An atomically thin sheet of tungsten telluride (biaxial strain ε_∥ = +3%) was studied in HSE06@PBE, where its electron affinity (EA) equals 3.60 eV.

An atomically thin sheet of ordered W0.5Mo0.5Se2 (biaxial strain ε_∥ = +1%) was studied in revTPSS, where its electron affinity (EA) equals 3.98 eV.

A sheet of CdSnCl6 was studied in HSE06+D3(BJ), where its electron affinity (EA) equals 4.68 eV.

An atomically thin sheet of gallium(II) telluride was studied in PW91, where its electron affinity (EA) equals 3.95 eV.

A sheet of B3P2N was studied in r2SCAN, where its electron affinity (EA) equals 3.34 eV.

An atomically thin sheet of YInS2Cl2 was studied in PBE (remark: doubtful), where its electron affinity (EA) equals 4.20 eV.

An atomically thin sheet of ordered Zn0.5Cd0.5Cl2 was studied in PBE, where its electron affinity (EA) equals 3.58 eV.

An atomically thin sheet of Sb2SeTe2 (uniaxial ε = +3% along the shortest lattice translation) was studied in HSE06@PBE, where its electron affinity (EA) equals 4.46 eV.

Within PBE, an atomically thin sheet of stannous oxide is found to have an electron affinity (EA) of 2.05 eV.

Within r2SCAN, a sheet of Bi2S3 (-1% biaxial strain in its plane) is found to have an electron affinity (EA) of 5.10 eV.

An atomically thin sheet of molybdenum(IV) oxide was studied in PBE0@PBE, where its electron affinity (EA) equals 4.92 eV.

Within WC, an atomically thin sheet of ZrSSe (biaxial strain ε_∥ = -1.5%) is found to have an electron affinity (EA) of 5.26 eV.

An atomically thin sheet of ordered MoSe0.5Te1.5 (uniaxial strain of +1% in the sheet plane, transverse to the shortest primitive vector, no Poisson relaxation) was studied in RPBE (remark: doubtful), where its electron affinity (EA) equals 3.52 eV.

A sheet of SnGeS2Se2 was studied in HSE06 (remark: doubtful), where its electron affinity (EA) equals 5.61 eV.

An atomically thin sheet of H3OF was studied in PBE+D2, where its electron affinity (EA) equals 1.79 eV.

Within PBEsol, an atomically thin sheet of WSSe (biaxial strain ε_∥ = +0.8%) (remark: doubtful) is found to have an electron affinity (EA) of 3.61 eV.

Within LAK, an atomically thin sheet of molybdenum(IV) sulfide (biaxial strain ε_∥ = +1.5%) is found to have an electron affinity (EA) of 4.45 eV.

Within PBEsol, a sheet of AlGa2Sb3S9 (remark: doubtful) is found to have an electron affinity (EA) of 5.02 eV.

Within PBEsol, a sheet of Bi2Se3 (+0.8% biaxial strain in its plane) is found to have an electron affinity (EA) of 4.59 eV.

An atomically thin sheet of gallium monosulfide (biaxial strain ε_∥ = +2.4%) was studied in PBE, where its electron affinity (EA) equals 4.36 eV.

Within PBEsol, an atomically thin sheet of ordered In0.5Ga0.5S (biaxial strain ε_∥ = -1%) (remark: doubtful) is found to have an electron affinity (EA) of 4.38 eV.

Within r2SCAN+rVV10, an atomically thin sheet of Bi2In2As3Br3 (remark: doubtful) is found to have an electron affinity (EA) of 4.94 eV.

An atomically thin sheet of ordered InSe0.5S0.5 was studied in PBEsol (remark: doubtful), where its electron affinity (EA) equals 4.54 eV.

Within PBE, an atomically thin sheet of InSbTe3 (biaxial strain ε_∥ = -2%) (remark: doubtful) is found to have an electron affinity (EA) of 4.41 eV.

Within PBE, an atomically thin sheet of yttrium(III) chloride is found to have an electron affinity (EA) of 3.26 eV.

An atomically thin sheet of ordered Sn0.5Ge0.5S was studied in RPBE (remark: doubtful: it relaxed to a cell whose proportions differ from the given one's by over 8%), where its electron affinity (EA) equals 3.64 eV.

Within SCAN, an atomically thin sheet of zinc aluminum selenide (fixed ZnAl2S4 cell) is found to have an electron affinity (EA) of 3.34 eV.

Within PBEsol, a sheet of As is found to have an electron affinity (EA) of 3.88 eV.

Within PBEsol, a sheet of Al2SeS (on the lattice of Ga2SeS) is found to have an electron affinity (EA) of 4.07 eV.

Within r2SCAN+rVV10, a sheet of InTe is found to have an electron affinity (EA) of 3.65 eV.

A sheet of Hf3S2Te3Se was studied in HSE06 (remark: doubtful: the step to a band edge, which was taken from another method's bands, may not hold here), where its electron affinity (EA) equals 4.62 eV.

Within r2SCAN, an atomically thin sheet of ordered HfSSe0.5Te0.5 (biaxial strain ε_∥ = +2.4%) (remark: doubtful) is found to have an electron affinity (EA) of 4.71 eV.